First-principles data

Ca2N (R-3m) by r2SCAN+rVV10 -> modulus of rigidity (G) 16 GPa, E 43 GPa
hexagonal CaYAl (P6_3/mmc) by r2SCAN -> modulus of rigidity (G) 34 GPa, E 82 GPa